electron-attachment-induced NH2 loss from gas-phase SnCl(NH2)3 giving SnCl(NH2)2⁻ was studied in CCSD(T)//ωB97X-D3(BJ) (remark: not checked against measurements), where its thermodynamic threshold energy at 0 K equals 0.34 eV.
Within CCSD(T)//ωB97X-D3(BJ), the MnO2 + O⁺ + 2e⁻ channel in the electron ionization of gas-phase MnO3 (remark: not checked against measurements; some of this molecule's thresholds have a large triples correction; spin-contaminated) is found to have a thermodynamic threshold energy at 0 K of 17.62 eV.
Within ωB97M-V//ωB97X-D3(BJ), e + PHBr2 → Br + PHBr+ + 2e (dissociative ionization, gas phase) (remark: not checked against measurements) is found to have a thermodynamic threshold energy at 0 K of 11.48 eV.
Within ωB97M-V//ωB97X-D3(BJ), the gas-phase dissociative ionization e⁻ + NEtMe2 → CH3N(CH2)CH2CH3⁺ + H + 2 e⁻ (parent molecule: ethyldimethylamine) is found to have a thermodynamic threshold energy at 0 K of 9.26 eV.
the dissociative attachment process e + SnCl3(O2CH) → Cl⁻ + SnCl2(O2CH) in the gas phase was studied in ωB97M-V//ωB97X-D3(BJ) (remark: not checked against measurements), where its thermodynamic threshold energy at 0 K equals -0.08 eV.
the dissociative attachment process e + YCl2I → I⁻ + YCl2 in the gas phase was studied in PBE0-D3(BJ)//ωB97X-D3(BJ) (remark: not checked against measurements), where its thermodynamic threshold energy at 0 K equals 0.87 eV.
Within PBE0-D3(BJ)//ωB97X-D3(BJ), the gas-phase dissociative electron attachment e⁻ + ZrCp(NH2) → Zr(NH2)⁻ + Cp (remark: not checked against measurements) is found to have a thermodynamic threshold energy at 0 K of 4.08 eV.
the gas-phase ion-pair formation e⁻ + ScCl2(OiPr) → ScCl(OiPr)⁺ + Cl⁻ + e⁻ was studied in ωB97M-V//ωB97X-D3(BJ) (remark: not checked against measurements), where its thermodynamic threshold energy at 0 K equals 7.89 eV.
the gas-phase DEA channel As(SH)3 + e⁻ → As(SH)2 + SH⁻ was studied in PBE0-D3(BJ)//ωB97X-D3(BJ) (remark: not checked against measurements), where its thermodynamic threshold energy at 0 K equals 0.26 eV.
electron-impact ion-pair formation from gas-phase Ir(CO)(NO) producing Ir(NO)⁻ and CO⁺ was studied in r²SCAN-D4//ωB97X-D3(BJ) (remark: not checked against measurements), where its thermodynamic threshold energy at 0 K equals 15.21 eV.
the gas-phase dissociative ionization e⁻ + InMe(OAc) → InMe + OAc⁺ (rearranged) + 2 e⁻ was studied in r²SCAN-D4//ωB97X-D3(BJ) (remark: not checked against measurements), where its thermodynamic threshold energy at 0 K equals 10.82 eV.
the gas-phase ion-pair formation e⁻ + WF3(OH) → WF2(OH)⁺ + F⁻ + e⁻ was studied in ωB97M-V//ωB97X-D3(BJ) (remark: not checked against measurements; a ground state's spin is unsure; spin-contaminated), where its thermodynamic threshold energy at 0 K equals 9.81 eV.
the gas-phase dissociative ionization e⁻ + TiCl2(OH)2 → TiCl2(OH)⁺ + OH + 2 e⁻ was studied in CCSD(T)//ωB97X-D3(BJ) (remark: not checked against measurements; some of this molecule's thresholds have a large triples correction), where its thermodynamic threshold energy at 0 K equals 12.96 eV.
Within CCSD(T)//ωB97X-D3(BJ), the gas-phase dissociative ionization e⁻ + PHEt → PEt⁺ + H + 2 e⁻ (remark: not checked against measurements) is found to have a thermodynamic threshold energy at 0 K of 11.38 eV.
Within r²SCAN-D4//ωB97X-D3(BJ), the gas-phase ion-pair formation e⁻ + SnMe3(acac) → SnMe3⁺ + acac⁻ + e⁻ (acac: acetylacetonato) (remark: not checked against measurements) is found to have a thermodynamic threshold energy at 0 K of 6.85 eV.
the gas-phase ion-pair formation e⁻ + IrMe2 → IrMe⁺ + CH3⁻ + e⁻ was studied in PBE0-D3(BJ)//ωB97X-D3(BJ) (remark: not checked against measurements), where its thermodynamic threshold energy at 0 K equals 10.97 eV.